When Ga<sub>9</sub>Ir<sub>3</sub>Sr<sub>2</sub> [No. 15] is calculated with r2SCAN meta-GGA, the average volume per atom is 17.6 Å3/atom.